Compound; Space group; Functional; Remark; Harmonic mean of the directional hole effective masses [m0]
BiIn2S6Sb; Pmn2_1; SOGGA; doubtful; 0.852